Calculations on O$_4$SbSc (P2$_1$/c, monoclinic) with DFT-r2SCAN yield a crystallographic density D$_x$ of 5.40 g cm⁻³, a formation energy ΔE$_{cp}$ relative to the most competing phases of -85 meV per atom and a cohesive energy per atom of 5.55 eV atom⁻¹.
With DFT-r2SCAN, we obtain for Al$_2$C$_4$N$_8$NaRb (P2$_1$2$_1$2, orthorhombic) a crystallographic density D$_x$ of 2.76 g cm⁻³, a formation energy ΔE$_{cp}$ relative to the most competing phases of 40 meV per atom and a cohesive energy per atom of 5.43 eV atom⁻¹.
With DFT-r2SCAN, we obtain for CsRbHfO3 (C2/c) a crystallographic density D$_x$ of 5.80 g cm⁻³, a formation energy ΔE$_{cp}$ relative to the most competing phases of 19 meV per atom and a cohesive energy per atom of 5.40 eV atom⁻¹.
Calculations on NiO$_3$Pt (R$\bar{3}$, rhombohedral) with DFT-r2SCAN yield a crystallographic density D$_x$ of 9.55 g cm⁻³, a formation energy ΔE$_{cp}$ relative to the most competing phases of 20 meV per atom and a cohesive energy per atom of 4.61 eV atom⁻¹.
Calculations on LaO$_3$Tl (Pnma, orthorhombic) with DFT-r2SCAN yield a crystallographic density D$_x$ of 8.55 g cm⁻³, a formation energy ΔE$_{cp}$ relative to the most competing phases of 42 meV per atom and a cohesive energy per atom of 5.12 eV atom⁻¹.
Calculations on S$_2$Sb$_2$Se (Pnma, orthorhombic) with r2SCAN+rVV10 yield a crystallographic density D$_x$ of 5.05 g cm⁻³, a formation energy ΔE$_{cp}$ relative to the most competing phases of 8 meV per atom and a cohesive energy per atom of 3.19 eV atom⁻¹.
With DFT-PBEsol, we obtain for Li$_3$SnTe (P4/nmm, tetragonal) a crystallographic density D$_x$ of 4.13 g cm⁻³, a formation energy ΔE$_{cp}$ relative to the most competing phases of 54 meV per atom and a density of states at the Fermi energy of 0.15 per eV per atom.
With r2SCAN+rVV10, we obtain for IO$_6$Si$_3$ (C2/m, monoclinic) (no spin) a crystallographic density D$_x$ of 2.58 g cm⁻³ and a cohesive energy per atom of 5.99 eV atom⁻¹.
Calculations on Cu3GeO4 (C2/m) with r2SCAN+U yield a crystallographic density D$_x$ of 6.06 g cm⁻³ and a formation energy ΔE$_{cp}$ relative to the most competing phases of -10 meV per atom.
Calculations on Cu$_2$Hf$_2$Y (I4/mmm, tetragonal) with DFT-r2SCAN yield a crystallographic density D$_x$ of 9.87 g cm⁻³, a formation energy ΔE$_{cp}$ relative to the most competing phases of 41 meV per atom, a cohesive energy per atom of 5.07 eV atom⁻¹ and a density of states at the Fermi energy of 0.70 per eV per atom.
With r2SCAN+U, we obtain for BaMn$_4$O$_{12}$Sr$_3$ (P$\bar{3}$m1, trigonal) a crystallographic density D$_x$ of 5.64 g cm⁻³ and a formation energy ΔE$_{cp}$ relative to the most competing phases of 4 meV per atom.
With DFT-r2SCAN, we obtain for Ba$_2$NaO$_{12}$SrTa$_2$Ti$_2$ (P$\bar{4}$m2, tetragonal) a crystallographic density D$_x$ of 6.75 g cm⁻³, a cohesive energy per atom of 6.56 eV atom⁻¹ and a density of states at the Fermi energy of 0.202 per eV per atom.
Calculations on Sr2InO(OH)3 (R3m) with DFT-r2SCAN yield a crystallographic density D$_x$ of 3.87 g cm⁻³, a formation energy ΔE$_{cp}$ relative to the most competing phases of 99 meV per atom and a cohesive energy per atom of 4.28 eV atom⁻¹.
Calculations on AuS (gold monosulfide) (P2$_1$/c, monoclinic) with r2SCAN+rVV10 yield a crystallographic density D$_x$ of 9.38 g cm⁻³, a formation energy ΔE$_{cp}$ relative to the most competing phases of 27 meV per atom and a cohesive energy per atom of 3.51 eV atom⁻¹.
With r2SCAN+rVV10, we obtain for K$_2$O$_3$Sn$_2$ (I2$_1$3, cubic) a crystallographic density D$_x$ of 4.26 g cm⁻³, a formation energy ΔE$_{cp}$ relative to the most competing phases of -50 meV per atom and a cohesive energy per atom of 4.11 eV atom⁻¹. When K2O3Sn2 (rhombohedral, R-3m) is measured, the density is 3.98 g/cm³.
Calculations on Pu2C3-type lanthanum sesquicarbide with DFT-r2SCAN yield a crystallographic density D$_x$ of 6.04 g cm⁻³, a formation energy ΔE$_{cp}$ relative to the most competing phases of 14 meV per atom, a cohesive energy per atom of 6.44 eV atom⁻¹ and a density of states at the Fermi energy of 0.46 per eV per atom. Experimentally, it has a density of 6.079 g/cm³ (X-ray density).